Calculated properties

Q: What does MACE-MPA-0 (machine-learned potential) give for CaYSeS (R3m)?
A: The shear modulus (Hill average) is 42.87 GPa, the Young's modulus (Hill average) is 105.7 GPa, the elastic constant C11 is 121.2 GPa, the elastic constant C12 is 31.80 GPa, the elastic constant C13 is 46.38 GPa and the elastic constant C33 is 101.6 GPa.

Task: estimate the PET-OMAD-S (machine-learned potential) result for BaCdGa3 (I4mm).
Answer: shear modulus (Hill average) 18.76 GPa, Young's modulus (Hill average) 49.43 GPa, elastic constant C11 67.76 GPa, elastic constant C12 20.58 GPa, elastic constant C13 43.18 GPa and elastic constant C33 66.04 GPa

Q: What does PET-OMat-S (machine-learned potential) give for CdSe3TeZn3 (Pmm2)?
A: The shear modulus (Hill average) is 22.26 GPa, the Young's modulus (Hill average) is 57.95 GPa, the Poisson's ratio (Hill average) is 0.301, the longitudinal speed of sound in a polycrystal is 3.861 km/s, the transverse speed of sound in a polycrystal is 2.058 km/s and the elastic Debye temperature is 229.4 K.

Task: estimate the PET-OMat-S (machine-learned potential) result for Al3Hf2Mn2 (P6/mmm) (remark: not the ground state).
Answer: shear modulus (Hill average) 61.74 GPa, Young's modulus (Hill average) 151.8 GPa, elastic constant C11 174.3 GPa, elastic constant C12 80.39 GPa, elastic constant C13 36.95 GPa and elastic constant C33 186.2 GPa

Q: What does PET-OMat-S (machine-learned potential) give for CuNi2Pt2Ru3 (Fmmm)?
A: The shear modulus (Hill average) is 105.4 GPa, the Young's modulus (Hill average) is 274.7 GPa, the highest zone-centre vibration of the computed cell is 253.3 cm⁻¹, the energy of mixing from PtNiCu2 and PtNiRu2 in the P4/mmm structure is 43.85 meV/atom, the Poisson's ratio (Hill average) is 0.303 and the longitudinal speed of sound in a polycrystal is 5.243 km/s.

Task: estimate the SevenNet-0 (machine-learned potential) result for AuBaSn (P-6m2).
Answer: shear modulus (Hill average) 13.31 GPa, Young's modulus (Hill average) 36.12 GPa, elastic constant C11 70.60 GPa, elastic constant C12 47.05 GPa, elastic constant C13 26.68 GPa and elastic constant C33 51.31 GPa

Task: estimate the PET-MAD-S 1.6 (machine-learned potential) result for Br4Cs5H (I4/m).
Answer: shear modulus (Hill average) 5.44 GPa, Young's modulus (Hill average) 13.99 GPa, elastic constant C11 24.12 GPa, elastic constant C12 6.01 GPa, elastic constant C13 2.48 GPa and elastic constant C33 28.34 GPa

Task: estimate the MACE-MPA-0 (machine-learned potential) result for Ga2ScZn4Zr (P-6m2).
Answer: shear modulus (Hill average) 40.59 GPa, Young's modulus (Hill average) 104.8 GPa, elastic constant C11 147.2 GPa, elastic constant C12 81.51 GPa, elastic constant C13 52.68 GPa and elastic constant C33 104.4 GPa

Q: What does DFT (LDA) give for Ba2NaO4Sc (P4/mmm)?
A: The shear modulus (Hill average) is 24.15 GPa, the Young's modulus (Hill average) is 65.68 GPa, the elastic constant C11 is 180.5 GPa, the elastic constant C12 is 44.10 GPa and the elastic constant C13 is 30.21 GPa.

Q: What does DFT-PBEsol give for Ba6SnGeO2 (Fm-3m)?
A: The shear modulus (Hill average) is 27.35 GPa, the Young's modulus (Hill average) is 67.27 GPa, the highest zone-centre vibration of the computed cell is 301.7 cm⁻¹, the Poisson's ratio (Hill average) is 0.230, the longitudinal speed of sound in a polycrystal is 3.705 km/s and the transverse speed of sound in a polycrystal is 2.194 km/s.

Task: estimate the DFT-PBEsol result for Ra3Se4Sr (Cmmm).
Answer: shear modulus (Hill average) 21.66 GPa, Young's modulus (Hill average) 54.81 GPa, Poisson's ratio (Hill average) 0.265, longitudinal speed of sound in a polycrystal 3.308 km/s and transverse speed of sound in a polycrystal 1.870 km/s

Task: estimate the PET-OMAD-S (machine-learned potential) result for K2HgSnTe4 (I-42m).
Answer: shear modulus (Hill average) 8.74 GPa, Young's modulus (Hill average) 22.73 GPa, elastic constant C11 35.31 GPa, elastic constant C12 15.21 GPa, elastic constant C13 6.25 GPa and elastic constant C33 44.06 GPa